Simulation summary

formula  space group  theory  calculated band-gap energy [eV]
BeHgGe2P4  C2  B3LYP  2.1